First-principles data

| crystal | space group | functional | result |
|---|---|---|---|
| ordered Mg₀.₅Cd₀.₅Ag | No. 225 | DFT (r2SCAN) | density of states at the Fermi energy 0.26 per eV per atom |
| CuBa₂Si₃ | No. 70 | DFT (r2SCAN) | atomic volume 25.2 A^3/atom |